Calculated properties

single K atom on freestanding 1H-phase MoSe2 monolayer with two Se vacancies on opposite faces at nearest sites | HSE06+rVV10 on r2SCAN+rVV10 geometries (remark: the same calculation in r2SCAN+rVV10 missed its lab check; the highest hop lies on one face, not in the crossing) | ETS − E_free atom for penetration through the sheet 0.93 eV | energy relative to an adatom on the pristine sheet at the transition state for passing through 2.51 eV
single Sn atom on freestanding 1H-phase NbS2 monolayer with two S vacancies on opposite faces at nearest sites | rev-vdW-DF2 (remark: the same calculation in r2SCAN+rVV10 missed its lab check) | ETS − E_free atom for penetration through the sheet -1.99 eV | transition-state energy of through-layer migration, bulk tin as reference 1.30 eV | energy relative to an adatom on the pristine sheet at the transition state for passing through 2.26 eV
one Mo atom on free-standing monolayer 1H-MoS2 with a vacancy of one Mo and three of its S neighbours (cut from the upper face) | RPBE on r2SCAN+rVV10 geometries (remark: the same calculation in r2SCAN+rVV10 missed its lab check; a lower path may be missing) | ETS − E_free atom for penetration through the sheet -4.97 eV | energy relative to an adatom on the pristine sheet at the transition state for passing through -4.15 eV
individual Cu atom on free-standing graphene with a pore-6 defect (six atoms of one ring removed), its 6 edge atoms each decorated with a single H | HSE06+rVV10 on r2SCAN+rVV10 geometries (remark: the same calculation in r2SCAN+rVV10 missed its lab check; the top is a crossing of two electronic states) | ETS − E_free atom for penetration through the sheet 0.59 eV | energy relative to an adatom on the pristine sheet at the transition state for passing through 0.84 eV
one W atom on a free-standing trigonal-prismatic (1H) NbS2 monolayer missing one S atom from its upper face | RPBE on rev-vdW-DF2 geometries (remark: the same calculation in r2SCAN+rVV10 missed its lab check) | ETS − E_free atom for penetration through the sheet -4.20 eV | energy relative to an adatom on the pristine sheet at the transition state for passing through 2.07 eV
individual W atom on free-standing graphene with a pore-6 defect (six atoms of one ring removed), its 6 edge atoms each decorated with a single F | HSE06+rVV10 on r2SCAN+rVV10 geometries (remark: the same calculation in r2SCAN+rVV10 missed its lab check; the highest hop lies on one face, not in the crossing) | ETS − E_free atom for penetration through the sheet 0.14 eV | energy relative to an adatom on the pristine sheet at the transition state for passing through 0.69 eV
one Br atom on free-standing monolayer h-BN with a single B vacancy | RPBE-D3(0) on r2SCAN+rVV10 geometries (remark: r2SCAN+rVV10 missed the one such barrier measured; partly strain, at r2SCAN+rVV10's lattice constant) | TS energy for crossing the sheet (free-atom reference) 0.26 eV | energy relative to ½ Br2 (at the transition state for passing through) 1.38 eV | energy relative to an adatom on the pristine sheet (at the transition state for passing through) 0.74 eV
one W atom on free-standing monolayer 1H-MoSe2 with two neighbouring empty Se columns | rev-vdW-DF2 on r2SCAN+rVV10 geometries (remark: the same calculation in r2SCAN+rVV10 missed its lab check) | ETS − E_free atom for penetration through the sheet -6.12 eV | energy relative to an adatom on the pristine sheet at the transition state for passing through -4.38 eV